First-principles data

When tetragonal Cs$_3$InBr$_4$ (space group I4/mmm, No. 139) is calculated with DFT-PBEsol, the bulk modulus B$_0$ is 14 GPa.

We ran DFT-PBEsol on the point defect $\mathrm{Ag_{Ni}}$ in tetragonal Zr$_2$Ir$_2$CoNiAl$_2$ (space group P$\bar{4}$m2, No. 115) (1 in every 4 substituted) (remark: doubtful) and found that its total spin moment m$_s$ of the cell is 4.705 Bohr magnetons.

When the point defect $\mathrm{Hf_{Ti}}$ in tetragonal TiAu$_2$ (space group I4/mmm, No. 139) (1 in every 9 substituted) is calculated with DFT-r2SCAN, the average DOS within approximately ±0.4 eV of the Fermi level is 0.487 states/eV per atom, the DOS spin polarization near E$_F$ is 42.40 %, the total spin moment m$_s$ of the cell is 4.761 Bohr magnetons and the largest single-site spin moment (m$_{max}$) is 0.589 Bohr magnetons.

When the point defect $\mathrm{Te_{As}}$ (site 3 of 5) in monoclinic In$_3$Al$_3$PAs$_5$ (space group Pm, No. 6) (1 in every 10 substituted) is calculated with DFT-r2SCAN, the a-axis lattice constant is 7.232 Å, the b is 4.156 Å, the lattice constant c is 10.31 Å, the mean dopant-site bond length (CN = 4) is 2.813 Å and the relative variation of the volume per atom is 2.866 %.